Simulation summary

Compound & Symmetry & Theory & Result \\
\hline
VIr5 & Cmmm & r2SCAN & density of states within about 0.4 eV of the Fermi energy 0.691 states/eV per atom \\
La2PdPtIn2Ga4 & C222 & r2SCAN & density of states within about 0.4 eV of the Fermi energy 0.440 states/eV per atom; maximum zone-centre vibrational frequency of the computational cell 235.7 cm⁻¹; formation energy referenced to the I$\bar{4}$m2 phases of LaPdInGa$_{2}$ and LaPtInGa$_{2}$ -0.832 meV/atom \\